| Compound | System | Theory | Remark | Result |
|---|---|---|---|---|
| the aqueous cleavage of the Si-Si bond of SiF2-Si on an edge of a ten-atom cage cut from silicon and capped with H, as on a (100) face (a cluster model of silicon) by acid hydrolysis with H3O⁺ | 3 further explicit waters, etchant at 1 mol/L, associative path | PBE0-D3(BJ)/SMD//B3LYP-D4 | this method missed its lab check; in ωB97M-V/SMD it lies below a neighboring minimum, so is no barrier from that side; probably too high, as the hydronium must stay beside the bond | G_rel of the 2nd TS (H transfer, 25 °C, reference: reactants at infinite separation) 78.6 kJ mol⁻¹; ΔG(isolated reactants → H-transfer TS4) at 25 °C 113.1 kJ mol⁻¹ |
| gaseous CuEt | name: ethylcopper | G0W0@ωB97X-D3(BJ)//ωB97X-D3(BJ) | not checked against measurements | vertical ionization energy from occupied level 7 (counted from the HOMO, degenerate levels as one) 14.7 eV; vertical ionization energy from occupied level 8 (counted from the HOMO, degenerate levels as one) 19.5 eV; vertical ionization energy from occupied level 9 (counted from the HOMO, degenerate levels as one) 23.3 eV |
| amorphous oxide with a metal composition of In:Ga:Zn = 1:3:2 | Ga atom (bonded to 4 O; 3.69 Å from the defect) at interstitial H (charge -1; as H on metal; nearest metals Zn at 1.8 Å, In at 2.0 Å, Zn at 2.0 Å, Ga at 3.1 Å and Zn at 3.6 Å) | LAK on r2SCAN geometries | such values missed their lab check; a learned potential made the glass; usually not the lowest form at this charge; includes a lasting rearrangement of the glass | C_Q (e²qQ/h) of ⁷¹Ga 13.5 MHz |
| saddle point for the gas-phase Zr(NH₂)Cl₃ + NH₃ → Zr(NH₂)₂Cl₂ + HCl protonolysis reaction | singlet path | ωB97X-D3(BJ) | - | Zr-Cl distance (breaking bond) 3.04 angstrom; Mayer bond order of the breaking Zr–Cl bond 0.25; H-N distance (breaking bond) 1.94 angstrom; Mayer bond order of the breaking H–N bond 0.07; interatomic distance R(Zr-N) of the incipient bond 2.07 angstrom; Mayer bond order of the forming Zr-N bond 0.94 |
| amorphous-phase HfAl₂O₅ | one Ar atom | transition-state theory on PBE0-D3(BJ) on r2SCAN+rVV10 geometries | not checked against measurements; a learned potential made the glass; uncertain by an order of magnitude or more; a real film may be far more permeable; in some cells the top is approximate, as no saddle converged, or one of the path's saddles is unconfirmed, so the barrier may be too low, or a lower path may be missing | dilute-gas permeability at 25 °C (log10 of the value in mol/(m s Pa), median of 5 cells) -102.0; dilute-gas permeability at 200 °C (log10 of the value in mol/(m s Pa), median of 5 cells) -69.6; dilute-gas permeability at 400 °C (log10 of the value in mol/(m s Pa), median of 5 cells) -53.2 |
| migration of the O atom deeper into Ru at its (0001) surface | the most weakly bound atom of an adsorbed layer of 10.5 O atoms/nm² (6 per cell), with the others left on the surface, from its most stable site on the surface to that up to 2.15 Å deep | RPBE + harmonic transition-state theory on rescaled rev-vdW-DF2 geometries and vibrations | not checked against measurements | common logarithm of the first-order rate constant (s⁻¹) at 200 °C -28.3; common logarithm of the first-order rate constant (s⁻¹) at 300 °C -21.1; common logarithm of the first-order rate constant (s⁻¹) at 400 °C -16.1 |
| Pt substituted at the W position in non-crystalline W₃₉Si₂₃N₃₈ | mean over sites | PBEsol on r2SCAN geometries | not checked against measurements; a learned potential made the glass | substitutional energy with respect to bulk platinum and bulk tungsten -0.08 eV |
| borosilicate glass with a 4:15 molar ratio of boron to silicon (model composition Si₃₀B₈O₇₂) | reaction Si-O + NH3 → Si-NH2 + H-O of one molecule with one Si-O bond, at one 1.62 Å bond picked for a low transition state, with the attacked Si bonded to 4 O, and the leaving O to 1 B and 1 Si at an angle of 126° to the bond | transition-state theory on r2SCAN+rVV10 | not checked against measurements; the glass is a bond-switching model; the highest of 2 saddles; rough, as the saddle's unstable mode wasn't resolved; a higher saddle may lie on the way; no tunnelling or back reaction | base-10 logarithm of the ZPE-inclusive rate prefactor in s⁻¹ at 900 °C 11.2 |
| O vacancy near the o-Hf₀.₅Zr₀.₅O₂(100)/a-SiO₂ interface | 1.8 Å into the amorphous SiO2 from interface 1, total charge 0, reaction: Si-Si + HF → Si-F + H-Si | r2SCAN + harmonic transition-state theory | one path at one site in one model; an end point may not be fully relaxed; may include a change elsewhere in the stack; the path dips below its end; the products have a lower arrangement; only H's modes are counted; no tunnelling; not checked against measurements | deuterium kinetic isotope effect (kH/kD) for the backward reaction at 125 °C 2.3; deuterium kinetic isotope effect (kH/kD) for the backward reaction at 400 °C 1.8 |
| β-Si₃N₄(0001) with 6.0 NH₂/nm² and 6.0 NH/nm² | band of the wag of NH2 bonded to Hf and Si (mixed with the rock of NH2 bonded to Si; twist of NH2 bonded to Hf and Si; the higher in wavenumber of 2 such; one mode per cell) at the reacting site after the step N-HfCl(NH2)2* + NH3 → N-Hf(NH2)3* + HCl (earlier: HfCl4 binds at N-H and loses Cl as HCl, then NH3 replaces the grafted group's Cl with NH2, releasing HCl (twice)), 1.5 nm² cell | DFT-PBEsol | not checked against measurements; the product may have lower forms | per-cell infrared absorption intensity for light polarized normal to the surface 30 km/mol |
| AlMe2(OiPr) adsorbed on fluorinated bixbyite In2O3(111), with 3.4 bridging F per nm² | coverage 0.56 per nm², intact | r2SCAN+rVV10 | at best metastable, as a reacted form is lower in r2SCAN+rVV10 | shortest bond from adsorbate O to surface In 2.15 angstrom; shortest bond from adsorbate Al to surface O 1.86 angstrom; largest adsorption-induced change in Al-O bond length 0.134 angstrom; largest adsorption-induced change in Al-C bond length 0.023 angstrom; largest adsorption-induced change in C-O bond length 0.018 angstrom |
| monoclinic Ga₂O₃ | Cl–Mg defect pair (ClO–MgGa), charge +1, spin 1/2, on the O site with 3 Ga at a mean 1.91 Å and the Ga site with 6 O at a mean 2.00 Å, about C1 symmetry, nucleus: O with 2 Ga at 1.82 Å and 1 Mg at 1.95 Å, 2.82 Å from the atom with the most spin | r2SCAN on HSE06 geometries | - | ¹⁷O quadrupole coupling constant 4.78 MHz; net spin within the atom's Voronoi cell 0.063 electrons |